Calculated properties

DFT (PBEsol) predicts that K₂TaNbO₆ (Pm) (biaxially strained by -4.5% in the (001) plane) has a distance from potassium to the furthest atom in its first coordination sphere of 3.285 angstrom and a perpendicular strain ε⊥ along the (001) normal of 14.16 %.

DFT (PBEsol) predicts that KFeCl3 (Pnma) (-1.5% biaxial strain in the (010) plane) has a distance from potassium to the furthest atom in its first coordination sphere of 3.298 angstrom and a perpendicular strain ε⊥ along the (010) normal of 3.211 %.

DFT (PBEsol) predicts that KHg (P-1) (+1.5% biaxial strain in the (001) plane) has a distance from potassium to the furthest atom in its first coordination sphere of 4.307 angstrom and a perpendicular strain ε⊥ along the (001) normal of -1.201 %.

DFT (PBEsol) predicts that KSrFe₄As₄ (C2/m) has a distance from potassium to the furthest atom in its first coordination sphere of 3.845 angstrom.

DFT (PBE) predicts that K4Sb2O5 (Amm2) has a distance from potassium to the furthest atom in its first coordination sphere of 2.947 angstrom.

DFT (PBEsol) predicts that KTlAl₂F₈ (Cmmm) (biaxially strained by +1% in the (001) plane) has a distance from potassium to the furthest atom in its first coordination sphere of 2.891 angstrom and a perpendicular strain ε⊥ along the (001) normal of -0.462 %.

DFT (PBEsol) predicts that K₂PbSnO₃ (C2) (biaxially strained by +2% in the (001) plane) has a distance from potassium to the furthest atom in its first coordination sphere of 3.023 angstrom and a perpendicular strain ε⊥ along the (001) normal of -1.107 %.

DFT (r2SCAN) predicts that KNaNiF₄ (Fmm2) (biaxially strained by -2% in the (110) plane) has a distance from potassium to the furthest atom in its first coordination sphere of 2.851 angstrom and a perpendicular strain ε⊥ along the (110) normal of 1.783 %.

DFT (PBEsol) predicts that KLaTi2O6 (Amm2) (-1% uniaxial strain along [100]) has a distance from potassium to the furthest atom in its first coordination sphere of 2.877 angstrom and a strain averaged over the two transverse directions of 0.331 %.

DFT (PBEsol) predicts that KBiHf2O6 (Pmm2) (at 2.5 GPa) has a distance from potassium to the furthest atom in its first coordination sphere of 3.528 angstrom and a volume change of -1.617 %.

DFT (r2SCAN) predicts that KCu₂TaSe₄ (Ama2) (biaxially strained by +2% in the (010) plane) has a distance from potassium to the furthest atom in its first coordination sphere of 3.982 angstrom and a perpendicular strain ε⊥ along the (010) normal of -1.494 %.

DFT (PBEsol) predicts that K₂Sn₂Se₅ (C2/c) (biaxially strained by +1% in the (010) plane) has a distance from potassium to the furthest atom in its first coordination sphere of 4.191 angstrom and a perpendicular strain ε⊥ along the (010) normal of -1.239 %.

DFT (PBE) gives K₃GaSe₃ (P2₁/c) (biaxially strained by -4.5% in the (010) plane) a distance from potassium to the furthest atom in its first coordination sphere of 4.424 angstrom and a perpendicular strain ε⊥ along the (010) normal of 7.157 %.

DFT (PBE) predicts that KAu3S2 (C2/m) (-2.25% biaxial strain in the (001) plane) has a distance from potassium to the furthest atom in its first coordination sphere of 3.519 angstrom.

DFT (PBE) predicts that KLuAg₈Sb₄ (C2/m) (under 3 GPa pressure) has a distance from potassium to the furthest atom in its first coordination sphere of 3.873 angstrom and a volume change of -5.065 %.

DFT (PBE) predicts that K₄P₃Br₃ (Cm) (remark: doubtful) has a distance from potassium to the furthest atom in its first coordination sphere of 4.161 angstrom.

DFT (PBEsol) gives K₂CoTiO₄ (Pmm2) (under 12 GPa pressure) a distance from potassium to the furthest atom in its first coordination sphere of 2.922 angstrom and a volume change of -9.162 %.